Computed values

Q: What does DFT-r2SCAN give for a Ga atom (bonded to 4 O; 3.77 Å from the defect) at an O vacancy holding one H (charge -1; as H on metal; the missing O was bonded to 1 In, 1 Ga and 1 Zn; nearest metals Ga at 1.8 Å, Zn at 2.1 Å, In at 2.3 Å, Zn at 2.9 Å and Zn at 3.2 Å) in amorphous InGaZnO4 of low density (5.24 g/cm³) (remark: such values missed their lab check; a learned potential made the glass; it may ionize in a larger cell; metals trap two of the electrons, and in HSE06 such forms are almost never as stable as charge +1)?
A: The ⁷¹Ga quadrupole coupling constant (C_Q) is 15.2 MHz and the η (EFG) is 0.37.

Q: What does HSE06 on r2SCAN geometries give for a Ga atom (bonded to 4 O; 3.31 Å from the defect) at an O vacancy holding one H (charge -1; as H on metal; the missing O was bonded to 4 Ga; nearest metals Ga at 1.7 Å, Ga at 2.0 Å, Ga at 2.2 Å, Ga at 2.2 Å and Ga at 3.3 Å) in amorphous indium gallium oxide with an atomic In:Ga ratio of 1:2 (remark: such values missed their lab check; a learned potential made the glass; it may ionize in a larger cell; metals trap two of the electrons, and in HSE06 such forms are almost never as stable as charge +1)?
A: The ⁷¹Ga quadrupole coupling constant (C_Q) is 7.3 MHz.

Q: What does DFT-r2SCAN give for a Ga atom (bonded to 5 O; 3.81 Å from the defect) at interstitial H (charge +1; as a hydroxyl; nearest metals Ga at 2.5 Å, Ga at 2.5 Å, Zn at 2.5 Å, Zn at 2.5 Å and Ga at 2.6 Å) in amorphous Ga-Zn oxide (Ga:Zn = 5:1) (remark: such values missed their lab check; a learned potential made the glass; includes a lasting rearrangement of the glass; the sign means little, as η is near 1)?
A: The ⁷¹Ga quadrupole coupling constant (C_Q) is -9.3 MHz and the η (EFG) is 0.94.

Task: estimate the DFT-r2SCAN result for a Ga atom (bonded to 5 O; 3.06 Å from the defect) at interstitial H (charge -1; as a hydroxyl; nearest metals Ga at 2.6 Å, Ga at 2.6 Å, Ga at 2.8 Å, Ga at 2.9 Å and Ga at 3.1 Å) in Ga2O3 (amorphous) (remark: such values missed their lab check; a learned potential made the glass; metals trap two of the electrons, and in HSE06 such forms are almost never as stable as charge +1; includes a lasting rearrangement of the glass).
Answer: ⁷¹Ga quadrupole coupling constant (C_Q) -16.9 MHz and η (EFG) 0.48